Compound  Case  Method  Remark  d_min(Hf–O) [Å]  Maximum Hf–O bond length [Å]  d(Hf–N_ads) [Å]
OH-terminated m-HfO2(-111) (terminal OH: 2.3 nm⁻², bridging OH: 2.3 nm⁻²)  surface Hf atom (bonded to 6 O, and to N of the adsorbate; 1.6 Å below the adsorbate-free surface's top heavy atom) beside the adsorbed product of the step (O)2Hf(NMe2)2* + H2O → (O)2Hf(NMe2)(OH)* + HNMe2 (earlier: Hf(NMe2)4 binds at O-H and loses NMe2 as HNMe2, then the grafted group loses NMe2 as HNMe2 to another O-H), coverage 0.76 per nm²  r²SCAN+rVV10  the product may have lower forms  2.08  2.26  2.37